{"compound": "Ba2PaO4", "space_group": "Pbam", "method": "r²SCAN", "rms vibrational amplitude of Ba in the a direction at 298 K [Å]": 0.081, "RMS atomic displacement (Ba, b axis, 298 K) [Å]": 0.091, "rms vibrational amplitude of barium in the c direction at 298 K [Å]": 0.081, "rms vibrational amplitude of Pa in the a direction at 298 K [Å]": 0.082, "RMS atomic displacement (Pa, b axis, 298 K) [Å]": 0.071, "rms vibrational amplitude of protactinium in the c direction at 298 K [Å]": 0.055}